Computed values

P_S (next to 3 Cr and 1 Cu) in spinel CuCr4FeS8 (x_P = 6.25%) was studied in DFT-LDA (remark: not the ground state), where its density of states within about 0.4 eV of the Fermi level equals 0.653 states/eV per atom, its spin polarisation near the Fermi level equals -7.94 %, its net spin moment of the cell equals 26.72 μB and its largest spin moment on one atom equals 2.833 μB.

Within DFT (PBE), a free-standing 2D crystal of ordered Hf0.5Zr0.5PtSe4 is found to have an electron affinity of 4.6 eV.

The (11-20) surface of CuSi2P3 (space group P3m1) (5.6 Å film) was studied in DFT (PBE), where its surface energy equals 0.5 J/m2.

V_Al[0] (site 3 of 3) in rhombohedral Al2O3 (space group No. 148) (40-site supercell, μ_O at the O-rich limit) was studied in DFT (PBEsol), where its defect formation energy equals 3.7 eV.